Simulation summary

Formula & Symmetry & System & Functional & Remark & Result \\
\hline
Sr$_{2}$CrNbO$_{6}$ & No. 12 & - & TASK & not the ground state & largest spin moment on one atom 2.946 μB \\
TaMnB$_{4}$ & No. 191 & neutral B-on-Mn antisite (BMn), 48-atom cell & PBEsol+DMFT & - & largest lasting moment of a d shell in the paramagnet 2.025 μB; largest instantaneous moment of a d shell 2.628 μB \\
Hf2RhZn & - & (110) film, about 9 Å thick, with Cu for the outermost Rh & optB88-vdW & - & work function 4.48 eV \\
WHfTe$_{3}$S & No. 8 & - & r2SCAN+rVV10 & - & density 8.325 g/cm³; mean distance to the nearest neighbour 2.613 Å; lattice constant a 14.45 Å; lattice constant b 3.533 Å; lattice constant c 6.602 Å; β of the conventional cell 113.1 ° \\
Pd$_{4}$Au$_{3}$Sn(1 0 0) surface & No. 139 & 4.2 Å film & HSE12s & - & work function 4.82 eV \\
MgPd$_{2}$Sb(1 1 0) surface & No. 225 & 6.8 Å film & WC & doubtful: it includes the strain energy of another functional's geometry & surface energy 0.91 J/m2 \\
ordered Mg$_{0.5}$Zn$_{0.5}$O(1 0 0) surface & No. 33 & 8.5 Å film & BEEF-vdW & - & ionization energy 5.84 eV \\
EuIrAl$_{4}$Si$_{2}$ & No. 123 & Sr dopant on a Eu site (SrEu), 1 in 4 & HISS & - & density of states within about 0.4 eV of the Fermi level 0.186 states/eV per atom; spin polarisation near the Fermi level 4.43 %; net spin moment of the cell 20.92 μB; largest spin moment on one atom 6.951 μB \\
Y$_{3}$Sn$_{7}$ & No. 65 & neutral Sn vacancy defect (VSn) (site 1 of 4), 30-atom cell, Y-rich & r2SCAN & - & formation energy -0.62 eV \\
beta-NaFeO2-type LiInS$_{2}$(1 0 0) surface & - & 10.3 Å film & optB88-vdW & doubtful: it includes the strain energy of another functional's geometry & surface energy 0.65 J/m2 \\
Nb$_{2}$AlC MAX phase & - & Br dopant on a C site (BrC), 1 in 8 & PET-MAD-S 1.6 (machine-learned potential) & - & substitution energy 5.73 eV \\
CsTiSeS$_{2}$(1 0 0) surface & No. 2 & 10.8 Å film & HSEsol+SOC & - & ionization energy 5.50 eV \\
Ta$_{3}$MoAs$_{3}$P & No. 8 & - & PBEsol & - & density of states within about 0.2 eV of the Fermi level 0.381 states/eV per atom; shear modulus (Hill average) 110.3 GPa; Young's modulus (Hill average) 279.6 GPa; Poisson's ratio (Hill average) 0.267; longitudinal speed of sound in a polycrystal 5.523 km/s; transverse speed of sound in a polycrystal 3.112 km/s \\
ordered Mg$_{0.5}$Zn$_{0.5}$Pd & No. 139 & neutral Pd-on-Zn antisite (PdZn), 32-atom cell & r2SCAN & - & mean outward shift of the defect site's first shell of neighbours 0.015 Å; largest shift of a host atom 0.115 Å \\
Ru$_{5}$PdGa$_{5}$Pb & No. 1 & far pair & LDA & - & density of states within about 0.4 eV of the Fermi level 0.551 states/eV per atom \\
Fr$_{2}$NaInF$_{6}$ & No. 225 & - & SCAN+rVV10 & doubtful: it includes the strain energy of another functional's geometry & formation energy -3.01 eV/atom \\